Calculated properties

SnAuMg2Sr (space group I4mm) / DFT-r2SCAN / EFG Vzz (Mg): -0.09 ×10²¹ V/m²
KVS2O8 (space group C2/m), at 300 K / r²SCAN+U / lattice contribution to the thermal conductivity along a within one grain of size 100 nm: 1.9 W/(m K) / intragrain lattice thermal conductivity along b for a grain size of 100 nm: 2.9 W/(m K) / intragranular κ_lat along the c axis (grain size 100 nm): 0.77 W/(m K)
AuCoSe2 (space group P63/mmc) / DFT-r2SCAN / EFG Vzz (Au): -40.9 ×10²¹ V/m² / electric field gradient asymmetry η at the gold nucleus: 0.00
IrLiSb (space group P4/nmm) / DFT-r2SCAN / Ir NQCC (absolute value): 107 MHz / highest NQR transition frequency for Ir: 53.5 MHz